Calculated properties

The reaction O-SiH2(NHtBu)* + MeOH → O-SiH2(OMe)* + tBuNH2 (co-reactant's ligand exchange; following O-H* + SiH2(NHtBu)2 → O-SiH2(NHtBu)* + tBuNH2; the grafted Si is bonded to one O of the surface) on α-cristobalite SiO2(101) with 4.9 single silanols per nm² (1.63 nm² cell) was studied in HSE06-D3(BJ)//r2SCAN+rVV10 with a CCSD(T) cluster correction (remark: r2SCAN+rVV10 missed its lab check on barriers; a higher saddle may lie on the way; the saddle covers only part of the step), where its activation energy Ea measured from the adsorbed state equals 0.77 eV, its transition-state energy relative to the separated reactants equals -0.05 eV and its effective activation barrier E_eff (maximum height of any state above any preceding state, desorption included) equals 0.77 eV.